{"compound": "As4Se3", "space_group": "R-3m", "method": "r2SCAN+D4", "energy of formation [eV per atom]": -0.06}